| Formula | Space group | System | Functional | Remark | Result |
|---|---|---|---|---|---|
| hexagonal Al3In2RhY3 (10-10) | No. 189 | d_slab = 6.2 Å | DFT-LDA | doubtful | DOS near E_F (about ±0.2 eV) 1.040 states/eV per atom |
| NiYSiN | - | thin film exposing the (100) face, thickness t ≈ 7 Å (ordered-cell indices), Cu substitution at the outermost Ni sites | r²SCAN | - | DOS near E_F (about ±0.2 eV) 0.346 states/eV per atom; degree of spin polarisation around E_F -11.58 %; largest local magnetic moment (spin contribution) 0.157 μB |
| tetragonal Ir4LaGe6 (001) | No. 121 | d_slab = 4.5 Å | GGA-PBEsol | - | DOS near E_F (about ±0.2 eV) 0.459 states/eV per atom |
| Mg2PdAl | P63/mmc | (11-20) surface, 10.9 Å film | r²SCAN | - | DOS near E_F (about ±0.2 eV) 0.482 states/eV per atom |
| rhombohedral NiPt3 | No. 166 | - | HSE | - | DOS near E_F (about ±0.2 eV) 0.461 states/eV per atom; degree of spin polarisation around E_F -0.13 %; largest local magnetic moment (spin contribution) 1.340 μB |
| rhombohedral VMgN2 (11-20) | No. 166 | d_slab = 8.7 Å | r²SCAN | - | DOS near E_F (about ±0.2 eV) 0.233 states/eV per atom; degree of spin polarisation around E_F 84.73 %; largest local magnetic moment (spin contribution) 0.925 μB |
| monoclinic V3Ti5C2N2 (010) | No. 8 | d_slab = 6.8 Å | r²SCAN | - | DOS near E_F (about ±0.2 eV) 0.605 states/eV per atom; degree of spin polarisation around E_F 9.72 % |
| rhombohedral GaPdO2 (11-20) | No. 166 | d_slab = 8.8 Å | GGA-PBEsol | - | DOS near E_F (about ±0.2 eV) 0.283 states/eV per atom |
| orthorhombic Al2Fe3B2 (110) | No. 65 | d_slab = 5.7 Å | HISS | - | DOS near E_F (about ±0.2 eV) 0.174 states/eV per atom; degree of spin polarisation around E_F 25.35 %; largest local magnetic moment (spin contribution) 2.910 μB |
| Hf5RuRh4 | - | (110) film, about 9 Å thick, with Ni for the outermost Rh | HISS | - | DOS near E_F (about ±0.2 eV) 0.656 states/eV per atom |
| LaRu2GeSi | I4mm | (100) surface, 4.2 Å film | r2SCAN+SOC | - | DOS near E_F (about ±0.2 eV) 0.780 states/eV per atom |
| Ti2SnN | P63/mmc | (11-20) surface, 7.8 Å film | DFT-LDA | - | DOS near E_F (about ±0.2 eV) 0.628 states/eV per atom |
| monoclinic IrRb2O2F4 (110) | No. 12 | d_slab = 5.2 Å | GGA-PBEsol | - | DOS near E_F (about ±0.2 eV) 0.589 states/eV per atom; degree of spin polarisation around E_F 99.36 %; largest local magnetic moment (spin contribution) 0.336 μB |
| MgSc3In2 | - | (10-10) film, about 9 Å thick ({211} on the underlying cubic axes), with Pb for the outermost In | v2-sregTM | - | DOS near E_F (about ±0.2 eV) 0.987 states/eV per atom |
| La3Pt3Ni | Imm2 | (100) surface, 4.0 Å film | GGA-PBEsol | - | DOS near E_F (about ±0.2 eV) 0.938 states/eV per atom |
| Ni2ZrMg | - | thin film exposing the (010) face, thickness t ≈ 10 Å (ordered-cell indices), Cd substitution at the outermost Mg sites | DFT-LDA | - | DOS near E_F (about ±0.2 eV) 0.793 states/eV per atom |